First-principles data

compound; system; theory; remark; result
thermal atomic layer deposition of Ir on Ir(111) from IrH(CO)₄ and O₃, with IrH(CO)₄ dosed first; doses: 10 Pa for 2 s then 100 Pa for 10 s, with 5 s purges; a mean-field microkinetic model on r²SCAN+rVV10//rev-vdW-DF2 (worse than guessing on published processes); "this model missed its lab check; the model has no sink for the precursor's carbon, so any that stays limits growth; saturation is unsure, as dense layers rebuild the surface; self-limited growth"; net Ir growth per cycle (100 °C) 5.6 atoms/nm²
thermal ALD of IrSi on Si-terminated IrSi(011) (axes b < a < c) from IrH(PF3)4, then SiHCl3, then H2; doses: 10 Pa for 2 s then 100 Pa for 10 s then 100 Pa for 10 s, with 5 s purges; a mean-field microkinetic model on RPBE//rev-vdW-DF2 (worse than guessing on published processes); "this model missed its lab check; growth from the precursor alone may be false; some by-products' volatility is assumed; saturation is unsure, as dense layers rebuild the surface; no growth of IrSi; that may be false, as this functional puts deposition too far uphill; not yet steady"; "net Ir growth per cycle (300 °C) 0.00 atoms/nm²; net Si growth per cycle (300 °C) 0.0082 atoms/nm²; net Ir growth per cycle (400 °C) 0.00 atoms/nm²; net Si growth per cycle (400 °C) 0.0093 atoms/nm²"